DFT results

At the r²SCAN+U level, orthorhombic yttrium orthocobaltite shows a density of 6.35 g/cm³.
At the GGA-PBE level, Rb4Pb4Sn5 intermetallic [#79] shows a density of 4.95 g/cm³, an energy above competing phases of -20 meV/atom and a cohesive energy of 2.56 eV/atom.
At the r²SCAN level, L21 AlFeCo2 shows a density of 7.36 g/cm³, an energy above competing phases of -9 meV/atom, a cohesive energy of 4.82 eV/atom and a states at Fermi level of 0.23 per eV per atom.
At the r²SCAN+U level, cobaltic fluoride (CoF3) [#12] shows a density of 3.79 g/cm³. In experiments on CoF3 (phase not stated), the density is 3.88 g/cm³ (hexagonal crystals).
According to r²SCAN+rVV10, K2Mn3S4 [C2/m] has a density of 3.01 g/cm³, an energy above competing phases of 34 meV/atom and a cohesive energy of 3.99 eV/atom. Experimentally, K2Mn3S4 (orthorhombic) has a density of 2.85 g/cm³ (single crystal, pycnometry).
At the r²SCAN+U level, Zr8Mo4O49P8 [#1] shows a density of 3.14 g/cm³ and an energy above competing phases of 25 meV/atom.
According to r²SCAN, Tl2AgScF6 [Fm-3m] has a density of 6.58 g/cm³.
At the r²SCAN level, CaLaFe2O6 [Pmn21] shows a density of 5.66 g/cm³, an energy above competing phases of 5 meV/atom, a cohesive energy of 5.77 eV/atom and a states at Fermi level of 0.08 per eV per atom.
At the r²SCAN+U level, Mn2TaMoO6 [R3] shows a density of 6.74 g/cm³ and an energy above competing phases of 23 meV/atom.
According to r²SCAN+U, CrNbVO6 [P-421m] has a density of 5.12 g/cm³ and an energy above competing phases of 8 meV/atom.
According to r²SCAN, K2NiVF6 (potassium nickel vanadium fluoride) [#225] has a density of 3.74 g/cm³, an energy above competing phases of 75 meV/atom and a cohesive energy of 4.49 eV/atom.
At the r²SCAN level, KCuTe (potassium copper telluride) [#129] shows a density of 4.69 g/cm³, an energy above competing phases of 80 meV/atom and a cohesive energy of 2.96 eV/atom.